## Ge2InS5Sb [P3m1]
HSE06@PBE results
computed band gap: 1.21 eV

## In2SeS [R3m]
PBE0@PBE results
computed band gap: 1.76 eV

## Br2GeLa2 [R-3m], two-dimensional (2D) nanosheet, layer count 2
BLYP+D3 results
computed band gap: 0.48 eV

## TiWMo2Al12 [P-1]
PBE results
computed band gap: 0.00 eV

## GeS2Sb2Te2 [R3m], two-dimensional (2D) nanosheet, layer count 2
PBEsol results
computed band gap: 0.00 eV

## AgCu3O2, (0001)-cut slab, thickness t ≈ 12 Å (ordered-cell indices), S substitution at the outermost O sites
HSEsol results
computed band gap: 2.14 eV

## Cd2HgZn2S5 [Cm]
HSE06@PBE results
computed band gap: 1.80 eV

## (100) Ag5Li2 surface [C2/m], 9.6-Å-thick slab
PBEsol results
computed band gap: 0.00 eV

## As3Ga4In2P3 [Cm]
PBEsol results
computed band gap: 0.60 eV

## (101) Na4SSe surface [P4/mmm], 7.7-Å-thick slab
LAK results
computed band gap: 2.78 eV

## (110) GeSiW surface [I4mm], 11.6-Å-thick slab
PBE results
computed band gap: 0.00 eV

## BaClP [Cc]
HSE06@PBE results
computed band gap: 1.57 eV

## (110) Ni2Si surface [Fm-3m], 5.6-Å-thick slab
r²SCAN results
computed band gap: 0.00 eV
measured: bulk Ni2Si (Pnma): band gap = 0 eV (metallic, no gap)

## (110) AlCuRu surface [F-43m], 9.9-Å-thick slab
LDA results
computed band gap: 0.00 eV

## Hf2S4Se2Zr [C2/m], two-dimensional (2D) nanosheet, layer count 2
HSE06@PBE results
computed band gap: 1.72 eV

## rock-salt PbS [Fm-3m], (001) surface, 11.7 Å film
HSE06@PBE results
computed band gap: 1.54 eV
measured: bulk PbS (Fm-3m): band gap = 0.42 eV (300 K)